Simulation summary

At the r2SCAN+rVV10 level, an N atom (in C12H34N4Zr; bonded to 2 C and Zr; one of 2 alike) of reacted Zr(NEtMe)4 (turned into C12H34N4Zr (with H2 from the slab, on O)) on α-cristobalite SiO2(101) surface with 4.9 single silanol groups per nm² (coverage 0.61 per nm²) (remark: other products may be lower) shows a shortest bond length N-C of 1.45 Å, a longest bond length N-C of 1.46 Å, a bond length N-Zr of 2.04 Å and a height above the adsorbate-free surface's top heavy atom of 2.7 Å.